AgCuIn₄ (space group C2/m, no. 12); r2SCAN meta-GGA; avg. NN distance at the In site (12 neighbors) 3.219 angstrom